wurtzite AlSb by GGA-PBE => theoretical E_gap 0.95 eV [experiment: AlSb (sphalerite, F-43m): band gap 1.58 eV (300 K, indirect)]
Tl3OI [R-3m] by r²SCAN+rVV10 => theoretical E_gap 1.26 eV
Mn₂ThLuC₂ [P4₂22] by GGA-PBE => theoretical E_gap 0.00 eV
FeCl₂ [C2/m] by r²SCAN+U+rVV10 => theoretical E_gap 2.58 eV